First-principles data

* germanium-I, complex of substitutional In and substitutional Sb, at the measured lattice, charge 0, atom: Sb with 3 Ge at 2.60 Å and 1 In at 2.74 Å, part of the defect: HSE06 ΔSCF on r²SCAN geometries (remark: such values missed their lab check, which had only other elements; one k-point can split like atoms by about 0.3 eV) Sb 3d BE shift referenced to the antimony-on-germanium defect with charge +1 -0.55 eV